DFT results

| Crystal | Symmetry | expt. | Functional | Remark | ΔE_f [eV atom⁻¹] |
|---|---|---|---|---|---|
| Ni3Te2 | No. 11 | - | DFT-PBE | doubtful: it includes the strain energy of another functional's geometry | 0.01 |
| Ti2S3O | No. 38 | - | DFT-PBEsol | - | -1.68 |
| WSiC2 | No. 156 | - | SevenNet-0 (machine-learned potential) | - | 0.18 |
| W2MoSi6 | No. 12 | - | rev-vdW-DF2 | doubtful: it includes the strain energy of another functional's geometry | -0.31 |
| AuCu3Sn4 | No. 12 | - | DFT-r2SCAN | doubtful: it includes the strain energy of another functional's geometry | -0.03 |
| CrPAs | No. 12 | - | DFT-r2SCAN | doubtful: it includes the strain energy of another functional's geometry | -0.19 |
| W2SSe3 | No. 10 | - | PET-OMat-S+D3(BJ) (machine-learned potential) | - | -0.65 |
| TlBiSeTe | No. 160 | - | optB88-vdW | doubtful: it includes the strain energy of another functional's geometry | -0.36 |
| Au4Ag | Immm | - | DFT-PBE | - | -0.03 |
| zinc-blende AlAs | No. 216 | formation enthalpy = -29 kcal/mol | PBE+D3 | doubtful: it includes the strain energy of another functional's geometry | -0.48 |
| Rb2SnBr3Cl3 | No. 42 | - | DFT-PBE | - | -1.42 |
| Pt2Si | No. 189 | Pt2Si (I4/mmm): formation enthalpy = -213.4 kJ/mol | rSCAN | doubtful: it includes the strain energy of another functional's geometry | -0.63 |
| Zr3TiTe8 | No. 10 | - | DFT-PBE | doubtful: it includes the strain energy of another functional's geometry | -0.81 |
| hexagonal Na3Bi | No. 194 | formation enthalpy = -190.5 kJ/mol | DFT-PBEsol | - | -0.38 |
| ScInN2 | Cmmm | - | PET-OMAD-S (machine-learned potential) | - | -0.91 |
| SnSi2Ge3 | Imm2 | - | SevenNet-0 (machine-learned potential) | - | 0.02 |